With strained cells' stresses (r2SCAN), we obtain for Sn7SiO16 in Immm an input longitudinal modulus for the AMSET calculation of 350 GPa.
With strained cells' stresses (r2SCAN+rVV10), we obtain for Be4Te3Se in P-43m (temperature: 300, carriers: electrons, doping: 19) an input longitudinal modulus for the AMSET calculation of 126 GPa.
Calculations on MgCdTe2 in I-42d (temperature: 600, bands: hse06, carriers: electrons, doping: 19) with strained cells' stresses (r2SCAN) yield an input longitudinal modulus for the AMSET calculation of 57 GPa.
With strained cells' stresses (r2SCAN), we obtain for MgGe2O3 in Pnma an input longitudinal modulus for the AMSET calculation of 101 GPa.
Calculations on GaLaTe2 in P21/m with strained cells' stresses (r2SCAN) yield an input longitudinal modulus for the AMSET calculation of 88 GPa.
Calculations on BeZn3S4 in R3m (temperature: 600, carriers: electrons, doping: 19) with strained cells' stresses (r2SCAN+rVV10) yield an input longitudinal modulus for the AMSET calculation of 137 GPa.
Calculations on bismuth oxyselenide in I4/mmm with strained cells' stresses (r2SCAN) yield an input longitudinal modulus for the AMSET calculation of 123 GPa.
With strained cells' stresses (r2SCAN+rVV10), we obtain for Mo2TeSe3 in Pbcm (temperature: 300, bands: hse06, carriers: electrons, doping: 19) an input longitudinal modulus for the AMSET calculation of 88 GPa.